Calculated properties

Task: estimate the HSE06 hybrid DFT result for GaBPAs in R3m, rhombohedral (-1.2% (0001) biaxial strain).
Answer: ε_⊥ (normal to the (0001) plane) 0.383 %